Relaxed structures from a DFT study of the gas-phase ligand exchange ScCp2Cl + AlH3 → ScHCpCl + AlH2Cp

They can include metastable forms and fragments. Learned potentials proposed many of the starting structures.

A free molecule (5 C, 1 Cl, 6 H and 1 Sc atoms, singlet), relaxed in ωB97X-D3(BJ):
13
pbc="F F F"
Sc 0.09 -1.437 -0.066
C -0.763 0.654 -0.929
H -1.413 0.63 -1.804
C 0.65 0.744 -0.948
H 1.273 0.804 -1.842
C 1.109 0.714 0.396
H 2.151 0.755 0.72
C -0.02 0.617 1.248
H -0.001 0.561 2.336
C -1.176 0.57 0.428
H -2.206 0.483 0.781
Cl 0.117 -2.869 -1.882
H 0.188 -2.226 1.563

The reactants' complex (1 Al, 10 C, 1 Cl, 13 H and 1 Sc atoms, singlet), relaxed in ωB97X-D3(BJ):
26
pbc="F F F"
Sc -0.156 -0.045 0.049
C 1.937 -1.265 -0.176
H 2.881 -0.719 -0.179
C 1.166 -1.602 -1.316
H 1.399 -1.347 -2.35
C 0.02 -2.307 -0.879
H -0.783 -2.678 -1.516
C 0.087 -2.42 0.534
H -0.656 -2.901 1.172
C 1.273 -1.782 0.968
H 1.616 -1.698 2
C 1.193 1.436 1.442
H 2.246 1.205 1.606
C 0.668 2.229 0.397
H 1.241 2.706 -0.399
C -0.744 2.275 0.545
H -1.442 2.787 -0.118
C -1.086 1.517 1.689
H -2.097 1.342 2.057
C 0.107 0.983 2.238
H 0.18 0.356 3.127
Cl -2.629 -0.416 -0.493
Al -1.825 0.466 -2.42
H -1.803 -0.671 -3.527
H -2.494 1.884 -2.658
H -0.3 0.663 -1.792
